Simulation summary

a-InGaZnO4, Zn atom (bonded to 4 O; 3.57 Å from the defect) at an O vacancy (charge +2; the missing O was bonded to 1 In, 1 Ga and 1 Zn; nearest metals Ga at 2.1 Å, Zn at 2.1 Å, In at 2.5 Å, Ga at 3.0 Å and Zn at 3.4 Å) / LAK on r2SCAN geometries (remark: such values missed their lab check; a learned potential made the glass) / quadrupole coupling C_Q of ⁶⁷Zn 23.9 MHz
amorphous In-Ga-Zn oxide (In:Ga:Zn = 1:1:4), Zn atom (neighbours O at 1.95, 1.96 and 2.03 Å; H at 1.70 Å; nearest metal Zn at 2.68 Å; 1.7 Å from the defect) at interstitial H (charge -1; as H on metal; nearest metals Zn at 1.7 Å, In at 1.9 Å, Zn at 2.5 Å, In at 2.9 Å and Zn at 3.2 Å) / LAK on r2SCAN geometries (remark: such values missed their lab check; a learned potential made the glass; usually not the lowest form at this charge) / quadrupole coupling C_Q of ⁶⁷Zn 36.7 MHz / field-gradient asymmetry η 0.27